When a Si dangling bond (backed by three C) with added O near the interface of nitrided SiO2 on the polar faces of 4H-SiC (0.7 Å inside 4H-SiC at interface 1 with nitrided SiO₂ (Si face, (0001))) is calculated with r2SCAN (remark: one site in one model; one charge is only metastable; a lower structure may be missing; the passivant also bonds to other atoms; a nearby site is lower; a lower state of another sort isn't counted; the same calculation in HSE06 missed its lab check), the (+1/0) charge transition level above the VBM of 4H-SiC is -0.69 eV and the (+1/-1) charge transition level above the VBM of 4H-SiC is -0.67 eV. When an O vacancy with added H near the interface of Al2O3 on 4H-SiC(0001) (0.8 Å into the amorphous Al2O3 from interface 1, the Si face, (0001), of 4H-SiC against Al2O3) is calculated with r2SCAN (remark: one site in one model; a metastable level in HSE06; the passivant doesn't stay bonded at the defect; the same calculation in HSE06 missed its lab check), the (+3/+2) charge transition level above the VBM of 4H-SiC is 0.36 eV.